Calculated properties

r²SCAN+rVV10 predicts that HgS [P42/mnm] has an absorption of a small sphere in water (400 to 700 nm) of 7.0 μm²/μm³ and an absorption of a small sphere in water (700 to 1350 nm) of 2.9 μm²/μm³.

r2SCAN gives ordered CoGa0.5Al0.5 [Fm-3m] a plasma frequency of 4.27 eV, a rms Fermi velocity of 6.25 ×10⁵ m/s and a resistivity times mean free path of 19.0 ×10⁻¹⁶ Ω m².